First-principles data

a-InZnO (In:Zn = 1:1), Zn atom (bonded to 4 O; 3.55 Å from the defect) at an O vacancy holding one H (charge -1; as H on metal; the missing O was bonded to 2 In and 1 Zn; nearest metals In at 1.9 Å, Zn at 2.1 Å, In at 2.2 Å, In at 3.2 Å and Zn at 3.6 Å) | LAK on r2SCAN geometries (remark: such values missed their lab check; a learned potential made the glass; the structure isn't a minimum in HSE06; it may ionize in a larger cell; metals trap two of the electrons, and in HSE06 such forms are almost never as stable as charge +1) | quadrupole coupling C_Q of ⁶⁷Zn: -10.2 MHz
solid Hf(C5Me5)(BH4)3, molecular crystal, space group P-1, 2 formula units per primitive cell, hypothetical packing copied from the Zr analogue | r2SCAN-D4//rev-vdW-DF2 (remark: the same calculation in rev-vdW-DF2 missed its lab check on differences between like compounds) | static sublimation energy (no vibrations): 87.3 kJ/mol | sublimation enthalpy at 298 K (estimated as the static energy minus 2RT): 82.4 kJ/mol | D4 dispersion part of the static sublimation energy: 56.1 kJ/mol
clean Ru(0001) surface, RuO4 adsorbed on a full inhibitor layer of acetylacetone (enol) (bound by Hacac → C5H7O2* + ½ H2; 2.5 per nm²), 1.57 nm² cell, gas at 10 Pa | transition-state theory on r2SCAN+rVV10 (remark: not checked against measurements; with estimated vibrations) | log10 of the equilibrium fractional coverage by the intact molecule, ignoring reactions (250 °C): 0.0
SiC/Ir(211) adsorption system | rev-vdW-DF2 | net Bader charge on the adsorbate: 0.30 e | work function change on adsorption (one adsorbate per 1.09 nm²): -0.07 eV | highest harmonic wavenumber of the adsorbate: 587 cm-1
the 180° domain wall on (010) in polar orthorhombic (Pca21) Zr0.821Ce0.179O2, with the tetragonal pattern reversed and the polar layers in register, which is locally Pbca, one random arrangement of 168 sites | r2SCAN+rVV10 | lattice constant a (of a single domain): 5.316 Å | lattice constant b (of a single domain): 5.136 Å | lattice constant c (of a single domain): 5.169 Å
gas-phase dissociative ionization e⁻ + IrCp(CO)(NH3) → IrCp(CO)⁺ + NH3 + 2 e⁻ | B2GP-PLYP-D3(BJ)//ωB97X-D3(BJ) (remark: not checked against measurements) | thermochemical threshold energy at 0 K: 8.62 eV
180° polarization domain wall on (10-10) in wurtzite-structure ZnS, the zigzag inversion boundary IDB*, at +2% biaxial strain across the polar axis | HSE06 on r2SCAN+rVV10 geometries (remark: not checked against measurements; small changes of the gap are unreliable) | calculated band gap (of a single domain, on the supercell's k-mesh): 3.2 eV | calculated band gap (with the walls, on the supercell's k-mesh): 3.2 eV | valence band edge relative to a single domain's: 0.03 eV | conduction band edge relative to a single domain's: 0.01 eV
Pt in place of one Cu atom in the top plane of the Cu(111) surface | rev-vdW-DF2 | height of Pt above the clean surface's top atoms: 0.04 Å | displacement of Pt from the lattice site: 0.04 Å | distance from Pt to the nearest Cu: 2.57 Å | Bader charge of Pt: -0.61 e | largest displacement of a host atom: 0.04 Å
ZrCp(NMe2)3 adsorbed on Mo(110), with half a layer of O in threefold hollows (2×1), coverage 0.89 per nm², intact | r2SCAN+rVV10 (remark: at best metastable, as a reacted form is lower in r2SCAN+rVV10) | net Bader charge on the adsorbate: 0.26 e | work function change on adsorption: -1.56 eV
aqueous conversion of [Ni(CH3S)(H2O)5]⁺ (octahedral, triplet, ligand bound by 1 thiol S) to [Ni(CH3S)(H2O)4]⁺ (trigonal bipyramidal, triplet, ligand bound by 1 thiol S), balanced by liquid water; ligand, in any protonation state: methanethiolate | LC-ωPBE-D3(BJ)/SMD//B3LYP-D4 with no outer waters (remark: not checked against measurements) | standard Gibbs energy change at 25 °C: 9.6 kJ/mol
decomposition of chemisorbed or physisorbed CH2NC to surface-bound CHNC and H on Co/Si-terminated CoSi(100) | harmonic transition-state theory on RPBE//rev-vdW-DF2 | log10 of the forward rate constant in s⁻¹ (200 °C): 7.7 | log10 of the forward rate constant in s⁻¹ (300 °C): 8.5 | log10 of the forward rate constant in s⁻¹ (400 °C): 9.2 | log10 of the backward rate constant in s⁻¹ (300 °C, per site at unit coverages): 11.6
O vacancy containing two H atoms in an a-InGaZnO4 model cooled at 270 K/ps | DFT-HSE06 (remark: a learned potential made the glass; not checked against measurements) | standard deviation over sites of the reaction energy per H of filling the vacancy from H2 gas (charge 0 when empty and 0 when filled, Fermi level at the conduction band minimum): 0.23 eV | standard deviation over sites of the reaction energy per H of filling the vacancy from H2 gas (charge +2 when empty and 0 when filled, Fermi level at the conduction band minimum): 0.43 eV
CH2CN adsorbate on NiSi2(111), Si-terminated | rev-vdW-DF2 | net Bader charge on the adsorbate: -0.77 e | work function change on adsorption (one adsorbate per 1.15 nm²): -0.45 eV | highest harmonic wavenumber of the adsorbate: 3033 cm-1
Ca dissolved interstitially in amorphous silicon nitride SiN:H with 20% H, charge +2, mean over cells' lowest sites | DFT-r2SCAN (remark: this method missed its lab check; the glass is a bond-switching model; the guest binds to a flaw of the glass in some cells) | distance from Ca to its nearest atom: 2.43 Å
rutile-phase TiO2 with 3 substitutional Sn on the Ti sublattice per 8-formula-unit supercell, one quasi-random cell, stress-free, space group Imm2, the ideal rutile cell's axes a ≤ b, single domain at 0 K and fixed strain | r2SCAN+rVV10 with PBEsol's Born charges and ε∞ (remark: this method missed its lab check; functionals give different space groups; the cell is polar, so this may be a frozen ferroelectric's response; undoped rutile TiO2 comes out much too soft) | mean static permittivity: 50.2 | static permittivity along a: 52.6 | static permittivity along b: 52.6 | static permittivity along c: 45.4
amorphous Al2O3 with 7.2 F per nm², surface F atom (bonded to 2 Al; 0.1 Å above the adsorbate-free surface's top heavy atom) beside intact adsorbed WF6, coverage 0.90 per nm² | HSE06 ΔSCF on r2SCAN+rVV10 geometries (remark: its lab check passed, but had no case like this; one small patch, and a learned potential made the glass; the surface is metastable, as it has a lower form; a bond of the surface opens) | core-level F 1s binding energy (from the vacuum level of the adsorbate-free surface, calibrated to one measured line): 693.00 eV
a-Si3N4 surface at coverages of 4.3 nm⁻² for NH2 and 4.3 nm⁻² for NH, etch step (*N)2(*NH)SiF + H2O(g) → (*N)(*NH)SiF(OH) + *NH (H2O breaking the Si-N back bond (to *N)), at the Si that starts bonded to F at 1.61, N at 1.70, N at 1.78 and N at 1.82 Å, whose 1.82 Å bond breaks, 1.16 nm² cell | r2SCAN+rVV10 (remark: one patch of a glass that a learned potential made; one site of one small amorphous model; the surface is metastable, as it has a lower form) | Si-O distance at the transition state (a bond that the reaction forms): 2.21 Å | N-H distance at the transition state (a bond that the reaction forms): 2.41 Å | O-H distance at the transition state (a bond that the reaction breaks): 0.97 Å | Si-N distance at the transition state (a bond that the reaction breaks): 1.98 Å
rutile TiO2 in #136, Ti monovacancy, charge -3, spin 1/2, about C1 symmetry, nucleus: O with 2 Ti at 1.75 to 1.85 Å, 2.8 Å from the atom with the most spin | DFT-HSE06 (remark: this charge is never the stable one) | isotropic ¹⁷O hyperfine coupling a: -4.11 MHz | axial ¹⁷O hyperfine coupling b (A∥ = a + 2b): -3.46 MHz | quadrupole coupling eQVzz/h of ¹⁷O: -0.82 MHz | field-gradient asymmetry η: 0.13 | net spin on the atom (in its Voronoi cell): 0.021 electrons | net s spin on the atom (in its PAW sphere): 0.001 electrons
gas-phase oxidative addition Rh(hfac)(CO) + SiH4 → RhH(SiH3)(hfac)(CO), hfac: hexafluoroacetylacetonate | r2SCAN-D4//ωB97X-D3(BJ) (remark: the same calculation in ωB97M-V missed its lab check on transition metals' reaction enthalpies) | reaction enthalpy at 298 K: -186.5 kJ/mol
4H-SiC in P63mc, P on C's site next to a vacancy of C, in its lowest form at each charge | DFT-HSE06 (remark: not checked against measurements) | change in formation energy at a hydrostatic volume change of -1.5% (charge -1, Fermi level at the valence band top): 220 meV | change in formation energy at a hydrostatic volume change of +1.5% (charge -1, Fermi level at the valence band top): -224 meV | change in formation energy at -2% biaxial strain in the (001) plane (charge -1, Fermi level at the valence band top): 186 meV | change in formation energy at +2% biaxial strain in the (001) plane (charge -1, Fermi level at the valence band top): -460 meV | change in formation energy at -1% strain under uniaxial stress along [100] in the most favourable orientation (charge -1, Fermi level at the valence band top): -85 meV | change in formation energy at +1% strain under uniaxial stress along [100] in the most favourable orientation (charge -1, Fermi level at the valence band top): -230 meV
monoclinic Ga2O3, P incorporated on the O sublattice, charge 0, spin 1/2, on the O site with 3 Ga at a mean 1.91 Å, about Cs symmetry, nucleus: O with 4 Ga at 1.85 to 2.18 Å, 2.89 Å from the atom with the most spin | r2SCAN on HSE06 geometries (remark: this charge is never the stable one; in a test radical the isotropic part was over 25% off the all-electron value) | isotropic ¹⁷O hyperfine coupling a: -15.4 MHz | axial ¹⁷O hyperfine coupling b (A∥ = a + 2b): -3.99 MHz
gas-phase reaction V(OiPr)4 → VH(OiPr)3 + Me2CO | r2SCAN-D4//PBE0-D3(BJ) (remark: not checked against measurements; the saddle lies below the separated products) | activation enthalpy at 298 K (one step): 181.1 kJ/mol
a-InZnO (In:Zn = 1:3), O atom (neighbours Zn at 1.91 Å (which has 3 O), Zn at 2.00 Å (4 O), Zn at 2.01 Å (4 O), In at 2.14 Å (5 O); 3.08 Å from the defect) at an O vacancy (charge +2; the missing O was bonded to 2 In and 2 Zn; nearest metals In at 2.2 Å, Zn at 2.5 Å, Zn at 2.5 Å, In at 2.7 Å and In at 3.2 Å) | LAK with a full core hole on r2SCAN geometries (remark: such values missed their lab check; a learned potential made the glass) | shift of the onset of the O K-edge absorption (relative to the same atom without the defect): 0.17 eV | shift of the centroid of the O K-edge absorption (relative to the same atom without the defect): 0.08 eV
solid Ga(dmap)2(Me), molecular crystal, space group P-1, 2 formula units per primitive cell | rev-vdW-DF2 | mean Ga-O bond length: 1.890 Å | mean Ga-C bond length: 1.976 Å | mean Ga-N bond length: 2.263 Å | shortest intermolecular O-H contact: 2.30 Å | shortest intermolecular H-H contact: 2.27 Å | shortest intermolecular C-H contact: 2.84 Å
non-crystalline In–Ga–Zn oxide with [In]:[Ga]:[Zn] = 10:1:1, O atom (neighbours Zn at 1.94 Å (which has 4 O), Ga at 1.99 Å (5 O), In at 2.19 Å (6 O), In at 2.37 Å (6 O); 1.52 Å from the defect) at an O vacancy (charge +2; the missing O was bonded to 3 In and 1 Zn; nearest metals Zn at 2.1 Å, In at 2.2 Å, In at 2.3 Å, In at 2.3 Å and Ga at 3.4 Å) | LAK on r2SCAN geometries (remark: such values missed their lab check; a learned potential made the glass) | quadrupole coupling C_Q of ¹⁷O: -2.02 MHz | field-gradient asymmetry η: 0.77
reaction IrH(PF3)4(g) + 1/2 Si2Cl6(g) + H2(g) → IrSi(s) + 4 PF3(g) + 3 HCl(g) | ωB97M-V with measured sublimation enthalpies and rev-vdW-DF2's formation energy of the solid (remark: this method missed its lab check) | reaction enthalpy at 298 K: 3.23 eV
monoclinic ZrO2, space group P21/c, doped with lanthanum (12.5% of cation sites) and containing 3.12% compensating oxygen vacancies, clamped to the polar phase's (001) plane at +2% biaxial strain, in its own lowest orientation, one quasi-random Zr28La4O62 cell | r2SCAN+rVV10 | mean Bader charge of La: 2.15 e | mean Bader charge of Zr: 2.67 e | mean Bader charge of O: -1.34 e
the aqueous cleavage of the Si-H bond of Si(SiH3)(NH2)(OH)-H (a cluster model of silicon with nitrogen) by HF2⁻, 3 further explicit waters, etchant at 1 mol/L, associative path | r2SCAN-D4/SMD//B3LYP-D4 (remark: this method missed its lab check; the change with temperature is unreliable; probably overstates the barrier, as another protonated group would leave first) | log10 of the Eyring rate per bond in s⁻¹ (80 °C, 1 mol/L of etchant): 1.4
Al2MgO4 spinel in #227, B incorporated on the O sublattice | DFT-HSE06 (remark: this charge state isn't settled) | distance from the B atom to its nearest neighbour, Al (charge -3): 1.98 Å | displacement of the B atom from the lattice site (charge -3): 0.24 Å
H3O⁺-assisted Si–O bond scission by aqueous HF in the SiF3–OB(OH)2 cluster model of borosilicate glass, 3 further explicit waters, etchant at 1 mol/L, its parts already together, an alternative to the lowest path found, associative path | PBE0-D3(BJ)/SMD//B3LYP-D4 (remark: this method missed its lab check) | Gibbs energy barrier at 25 °C (largest rise from the reactants or any minimum reached first): 50.7 kJ/mol
free pair of neutral boron and manganese atoms, lowest electronic state found, head-on collision, by centre-of-mass energy | scalar-relativistic r2SCAN (remark: not checked against measurements) | distance of closest approach (at 1 eV): 1.335 Å | distance of closest approach (at 3 eV): 1.244 Å | distance of closest approach (at 10 eV): 1.080 Å | distance of closest approach (at 30 eV): 0.895 Å | distance of closest approach (at 100 eV): 0.683 Å | distance of closest approach (at 300 eV): 0.4971 Å
Si0.5Ge0.5(100)-(2×1) slab with every dimer atom bonded to a single F, etch step (*Ge)(*Si)SiF2 + HF(g) → (*Si)SiF3 + *GeH (HF breaking the Si-Ge back bond; once the site has reacted with 1 F2), at a site where one Si atom starts bonded to F at 1.59, F at 1.59, Si at 2.34, Ge at 2.38 Å, 1.22 nm² cell | HSE06-D3(BJ)//r2SCAN+rVV10 (remark: r2SCAN+rVV10 missed its lab check on barriers; one random arrangement of the alloy) | activation barrier (from the adsorbed state): 1.56 eV | transition-state energy (relative to the separated reactants): 1.14 eV | reverse barrier: 1.97 eV